Simulation summary

r²SCAN predicts that Ag3VO4 in Pmn21 has an ε∞ (r2SCAN) of 5.35.